DFT results

CeHf₂O₆ (P-31m) by r²SCAN → crystal density 8.05 g/cc, decomposition energy ΔEd (compound minus competing phases) 137 meV/atom, energy of cohesion 7.39 eV per atom
Sc₃GeS₂ (Immm) by r²SCAN → magnetic moment 0.00 Bohr magnetons per atom